The point defect Te<sub>Cl</sub> (2-fold site) in a sheet of PuCl<sub>3</sub> (plutonium trichloride) (1 in every 24 substituted) was studied in GGA-PBEsol, where its length of lattice vector a equals 3.854 angstrom, its unit cell dimension b equals 8.446 angstrom, its vertical height h between the lowest and highest atoms equals 4.483 angstrom, its mean dopant–neighbour distance over the 2 closest atoms equals 2.955 angstrom and its per-atom area change ΔA/A<sub>0</sub> equals 0.232 %.

Within r2SCAN meta-GGA, BiHfCa<sub>2</sub>O<sub>6</sub> (C2/m, No. 12) is found to have a length of lattice vector a of 9.949 angstrom, a unit cell dimension b of 5.853 angstrom, a lattice parameter c of 5.762 angstrom, a mass density of 6.772 g/cm3, an average nearest-neighbor distance of 2.136 angstrom and a conventional-cell β of 124.5 °.

Within DFT-LDA, the point defect Va<sub>K</sub><sup>0</sup> (14-fold site) in Li<sub>2</sub>K<sub>2</sub>SSe (P4mm, No. 99) (simulation box of 24 atoms) (remark: doubtful) is found to have a cell spin magnetic moment of 0.398 Bohr magnetons and a largest atomic spin magnetic moment of 0.031 Bohr magnetons.

The point defect H<sub>i</sub><sup>0</sup> in Bi<sub>2</sub>AgRuO<sub>6</sub> (R3, No. 146) (30-atom cell, chemical potentials of the pure elements) was studied in r2SCAN+rVV10, where its defect formation enthalpy ΔH<sub>f</sub> equals -0.46 eV.

Within WC, the point defect Va<sub>In</sub><sup>0</sup> (site 1 of 6) in In<sub>2</sub>NP (Cm, No. 8) (36-atom cell, chemical potentials of the pure elements) (remark: doubtful: it includes the strain energy of another functional's geometry) is found to have a defect formation enthalpy ΔH<sub>f</sub> of 2.98 eV.

Co<sub>7</sub>FeTi<sub>8</sub> (I4/mmm, No. 139) (closely spaced impurity pair) was studied in r2SCAN meta-GGA, where its mean density of states in a window of roughly ±0.4 eV centred on E<sub>F</sub> equals 0.576 states/eV per atom, its spin polarization near the Fermi level equals 60.49 %, its cell spin magnetic moment equals 12.32 Bohr magnetons, its largest atomic spin magnetic moment equals 1.430 Bohr magnetons and its pair interaction energy (negative = attractive) equals 0.015 eV.

A (100) slab of Al<sub>2</sub>Mo<sub>2</sub>Ti (roughly 10 angstroms thick, using the ordered phase's crystallographic axes, outermost aluminum atoms replaced by cobalt) was studied in BEEF-vdW, where its magnetic moment equals 0.20 μ_B/atom.

MnBa<sub>2</sub>As<sub>2</sub>O<sub>8</sub> (P-1, No. 2) was studied in GGA-PBEsol, where its largest atomic spin magnetic moment equals 4.140 Bohr magnetons.